Simulation summary

Crystal, Case, Functional, Remark, Result
OH-terminated amorphous HfO2 (6.7 OH nm⁻²), "reaction OH* + PhPO3H2 → C6H6O3P* + H2O (with further changes of bonds; PhPO3H2 = phenylphosphonic acid), 1.19 nm² periodic slab model", r2SCAN+rVV10, not checked against measurements; one patch of a glass that a learned potential made; the gaseous product is hardly bound there, reaction energy from the separated reactants to the adsorbed products -2.03 eV
O vacancy plus added H and F near the interface between amorphous HfO2 and the amorphous InGa3Zn2O8 beneath it, "in the amorphous HfO2, 0.2 Å away from interface 1", HISS, one site in one model; shallow levels aren't counted, stable defect charge from VBM to CBM of amorphous InGa3Zn2O8 2 e